The (001) face of PtBiSe in P213 (film thickness 12.9 Å) was studied in MS-PBEl (remark: doubtful: it includes the strain energy of another functional's geometry), where its γ_surf equals 0.4 J/m².
Within r2SCAN, the (0001) face of MgAg4Al2 in R-3m (film thickness 13.9 Å) is found to have a γ_surf of 0.8 J/m².
Within PBEsol, the (11-20) face of WRuB4 in P-6m2 (film thickness 7.3 Å) is found to have a γ_surf of 3.5 J/m².
The (010) face of double perovskite Sr2LuNbO6 (film thickness 11.6 Å) was studied in vdW-DF-cx (remark: doubtful: it includes the strain energy of another functional's geometry), where its γ_surf equals 1.5 J/m².
The (10-10) surface of ZrNi2Si in P63/mmc (3.4 Å film) was studied in PBEsol, where its γ_surf equals 2.8 J/m².
The (100) face of PrCu2Sn2 in P4/nmm (film thickness 4.4 Å) was studied in MACE-MPA-0 (machine-learned potential), where its γ_surf equals 0.8 J/m².
The (11-20) face of Ta4C2N in R-3m (film thickness 4.7 Å) was studied in LDA (remark: doubtful: it includes the strain energy of another functional's geometry), where its γ_surf equals 3.6 J/m².
Within r2SCAN, the (100) surface of HfCoSi3 in Cmmm (5.7 Å film) is found to have a γ_surf of 2.0 J/m².
Within PET-MAD-S 1.6 (machine-learned potential), the (11-20) surface of YTaN2 in P63/mmc (7.9 Å film) is found to have a γ_surf of 2.4 J/m².
Within MACE-MPA-0 (machine-learned potential), the (100) face of BaZnAl3 in I-4m2 (film thickness 6.7 Å) is found to have a γ_surf of 0.7 J/m².
The (110) face of V3PdCu in I4mm (film thickness 4.2 Å) was studied in optPBE-vdW (remark: doubtful: it includes the strain energy of another functional's geometry), where its γ_surf equals 2.1 J/m².
Within r2SCAN, the (001) face of orthorhombic YNiO3 (film thickness 5.1 Å) is found to have a γ_surf of 1.4 J/m².
Within LDA, the (001) surface of RhSbS in P213 (9.0 Å film) (remark: doubtful: it includes the strain energy of another functional's geometry) is found to have a γ_surf of 1.3 J/m².
Within BEEF-vdW, the (100) face of Co3Al2B2 in Cmmm (film thickness 7.3 Å) (remark: doubtful: it includes the strain energy of another functional's geometry) is found to have a γ_surf of 2.8 J/m².
Within HSE06, the (100) face of Hf4RuRh3 in I4/mmm (film thickness 11.3 Å) (remark: doubtful: it includes the strain energy of another functional's geometry) is found to have a γ_surf of 1.7 J/m².
Within r2SCAN, the (110) surface of Ta2Pd in Fmmm (13.8 Å film) is found to have a γ_surf of 2.6 J/m².